{"formula": "Li2CaRh", "sg": "Fm-3m", "xc": "r²SCAN", "calculated band-gap energy [eV]": 0.0}
{"formula": "ThAu2Ge2", "sg": "I4/mmm", "xc": "r²SCAN", "cell volume per atom [Å3/atom]": 20}
{"formula": "Zr4TiTe4", "sg": "I4/m", "xc": "r2SCAN+rVV10", "largest local moment [μB]": 0.49, "μ0M [T]": 0.00, "absolute spin polarisation at the Fermi level [%]": 0.0, "min(E_non-FM) − EFM [meV per magnetic atom]": -4}
{"formula": "alpha-molybdenum digermanide", "xc": "r²SCAN", "calculated band-gap energy [eV]": 0.0, "observed": "MoGe2 (phase not stated): band gap = 0 eV (metallic, no gap)"}
{"formula": "Sr2(BH4)I3", "sg": "P3m1", "xc": "DFT-LDA", "calculated band-gap energy [eV]": 2.8}
{"formula": "LuSI", "sg": "Pmmn", "xc": "r2SCAN+rVV10", "total magnetic moment per atom [μB/atom]": 0.0}
{"formula": "rhombohedral boron nitride", "case": "wavelength: 1550", "xc": "at 1550 nm, r2SCAN carried to HSE06's gap by Miller's rule", "maximum phase-matched effective nonlinear coefficient at 1550 nm [pm/V]": 10.61, "NLO FOM d²/n³ (phase-matched, 1550 nm) [pm²/V²]": 14.039, "powder SHG coefficient at 1550 nm [pm/V]": 7.82, "largest nonlinear optical coefficient d over all directions at 1550 nm with all waves co-polarised [pm/V]": 11.29}
{"formula": "LaMgTl", "sg": "P-62m", "xc": "r²SCAN", "total magnetic moment per atom [μB/atom]": 0.0}
{"formula": "La2Cu", "sg": "C2/m", "xc": "r²SCAN", "cell volume per atom [Å3/atom]": 29}
{"formula": "Be2BN", "sg": "P-3m1", "xc": "r²SCAN", "density of states at the Fermi level [per eV per atom]": 0.086}
{"formula": "Na2PtI6", "sg": "Fm-3m", "xc": "r²SCAN", "density ρ [g/cc]": 4.80, "energy above the lowest-energy combination of other phases [meV per atom]": 105, "cohesive energy [eV/atom]": 2.36}
{"formula": "CaCl2-type calcium dibromide", "case": "temperature: 300", "xc": "r2SCAN+rVV10", "lattice thermal conductivity along the most conductive direction at 300 K (BTE, r2SCAN) [W/m-K]": 1.73, "κ_lat along the lowest-conductivity axis (T = 300 K, BTE, r²SCAN) [W/m-K]": 1.38, "r2SCAN Boltzmann-transport lattice thermal conductivity anisotropy (highest/lowest direction) at 300 K": 1.25, "lattice contribution to the thermal conductivity at 300 K (directional average, single isotope per element, r2SCAN + BTE) [W/m-K]": 1.58, "r2SCAN+vdW average phonon linewidth-to-frequency ratio at 300 K [%]": 3.2, "wave-like tunneling fraction of the lattice thermal conductivity at 300 K from r2SCAN with van der Waals corrections [%]": 7}
{"formula": "YZrAs2", "sg": "R-3m", "xc": "linear response in PBEsol", "electron-phonon coupling constant λ": 0.41}
{"formula": "TaReSi", "sg": "P-62m", "xc": "r²SCAN", "density ρ [g/cc]": 14.84, "energy above the lowest-energy combination of other phases [meV per atom]": 22, "cohesive energy [eV/atom]": 7.25, "density of states at the Fermi level [per eV per atom]": 0.73}
{"formula": "AlB2-type BaGa2", "xc": "r2SCAN+rVV10", "minimum plasma energy over polarizations [eV]": 1.79, "solar absorptance of a flat surface [%]": 53, "−Re(ε)/Im(ε) at a wavelength of 633 nm": 0.00, "R(633 nm) [%]": 36, "T_vis (daylight, 10 nm thick film) [%]": 53, "reflectance difference between polarizations at 633 nm [points]": 8}
{"formula": "K2Cu2PTe", "sg": "Pmmn", "xc": "r2SCAN+rVV10", "minimum plasma energy over polarizations [eV]": 0.10, "solar absorptance of a flat surface [%]": 60, "−Re(ε)/Im(ε) at a wavelength of 633 nm": 0.00, "R(633 nm) [%]": 7}
{"formula": "Tm4Pt17Al3", "sg": "Pmmm", "xc": "r²SCAN", "cell volume per atom [Å3/atom]": 16}
{"formula": "TiSeCl", "sg": "Pmmn", "xc": "r2SCAN, for the best-conducting or the mean polarisation", "ħω_p of the lowest plasmon (most conductive polarisation or polarisation average) [eV]": 1.66}
{"formula": "NaCaPdH4", "sg": "I4mm", "xc": "r²SCAN", "density ρ [g/cc]": 3.62, "energy above the lowest-energy combination of other phases [meV per atom]": 96, "cohesive energy [eV/atom]": 2.77, "density of states at the Fermi level [per eV per atom]": 0.07}
{"formula": "KCuO", "sg": "Cmcm", "xc": "r²SCAN", "E_form [eV/atom]": -1.1}
{"formula": "Cs2Ni3S4", "sg": "P6_3/mmc", "xc": "HSE", "calculated minimum direct energy gap [eV]": 2.75}
{"formula": "Y3Ru", "sg": "Pnma", "xc": "r²SCAN", "cell volume per atom [Å3/atom]": 27}
{"formula": "Au2PbSb", "sg": "P-6m2", "xc": "r2SCAN+rVV10", "E_form [eV/atom]": -0.1}
{"formula": "ScNb4GaB2", "sg": "I4/mcm", "xc": "r²SCAN", "cell volume per atom [Å3/atom]": 15}